Calculated properties

## Heusler Co2TiSn (Fm-3m, #225)
r2SCAN results
cobalt 3d occupation number per atom: 7.9
occupied Co 3d band centre relative to E_F: -2.15 eV
titanium 3d occupation number per atom: 3.0
occupied Ti 3d band centre relative to E_F: -2.30 eV
tin 5s occupation number per atom: 1.3
occupied Sn 5s band centre relative to E_F: -8.91 eV